| Crystal | Symmetry | Case | Theory | Remark | Result |
|---|---|---|---|---|---|
| freestanding Hf0.5Zr0.5O2 membrane with (101) faces and 8 cation layers, derived from the polar oIII polymorph (Pca2_1) | - | polar axis c, Hf and Zr in alternate planes, with 3 H2O taken up on each face and 1 × (H⁺ taken off on the positive face and H⁺ added on the negative face) per 37 Å² cell | LDA on r2SCAN+rVV10 geometries | not checked against measurements | surface energy per unit area (mean of both faces, relative to the crystal and free H2O at 0 K) -0.44 J m-2; formation energy relative to monoclinic P21/c bulk and gas-phase H2O at 0 K -81.9 meV per cation; parent-crystal ΔE vs. bulk monoclinic (P21/c) 43.3 meV per cation; energy change per cell on H2O uptake, relative to the bare film (negative if favourable) -11.447 eV |
| free-standing HfO2 slab (parent phase: antipolar orthorhombic Pbca, orientation: (011), cation layers: 8) | - | indexed on a 10.0 × 5.2 × 5.0 Å cell, bare | one-shot HSE06 on r2SCAN+rVV10 orbitals and geometries | not checked against measurements | surface energy per unit area (mean of both faces) 1.77 J m-2; energy with respect to the bulk monoclinic (P21/c) phase 556.2 meV per cation; parent-crystal ΔE vs. bulk monoclinic (P21/c) 56.9 meV per cation |
| a free-standing (010) film of 6 cation layers cut from polar orthorhombic (Pca21) ZrO2 | - | polar axis c, with 3 H2O taken up on each face per 27 Å² cell | LDA on r2SCAN+rVV10 geometries | the same calculation in r2SCAN+rVV10 missed its lab check | surface energy per unit area (mean of both faces, relative to the crystal and free H2O at 0 K) -1.02 J m-2; mean H2O uptake energy per molecule, relative to the adsorbate-free film (negative if downhill) -1.646 eV |
| tetragonal titanium trialuminide (Al3Ti) | I4/mmm | (103)-oriented surface, outer planes as cut: Al/Al/Al/Ti at depths of 0.0/0.6/1.1/1.7 Å, axes: 3.8 × 3.8 × 8.6 Å | rev-vdW-DF2 | not checked against measurements | surface energy per unit area (at mid-range chemical potentials) 1.65 J m-2; surface energy per unit area (Al-poor limit) 1.78 J m-2; surface energy per unit area (Al-rich limit) 1.52 J m-2 |
| substrate-free brookite-type TiO2 film ((111) orientation, 2 cation layers) | - | indexed on a 9.2 × 5.4 × 5.1 Å cell, bare | r2SCAN on r2SCAN+rVV10 geometries | not checked against measurements | surface energy per unit area (mean of both faces) 0.99 J m-2; magnitude of the vacuum-level step across the film 0.11 eV |
| cubic nickel monoaluminide (NiAl) | Pm-3m | (301)-oriented surface, unreconstructed, vicinal to Al-ended (100), second lowest-energy edge termination in PBEsol at midway chemical potentials, whose least coordinated atom is Al with 6 neighbours, with 0.5 more Al atoms per period than the crystal and its terraces would have | r2SCAN+rVV10 on rescaled PBEsol geometries | not checked against measurements; may include a rearrangement that the flat terrace's cell can't make | surface energy per unit area (chemical potentials midway between the pure elements' limits) 2.64 J m-2 |
| substrate-free film of 6 cation layers cut parallel to (0001) from a wurtzite-type AlN crystal (P63mc) | - | 2×2 cell, with 3 × (Cl⁻ added on the positive face and H⁺ added on the negative face) per 33 Å² cell | PBEsol on r2SCAN+rVV10 geometries | not checked against measurements | surface energy per unit area (mean of both faces, relative to the crystal and free HCl at 0 K) 0.05 J m-2; total energy referenced to the bulk P63mc wurtzite crystal and isolated HCl molecules (T = 0 K) 9.1 meV per cation; ΔE per surface charge pair added by HCl uptake, vs. the bare slab (negative if favorable) -4.936 eV |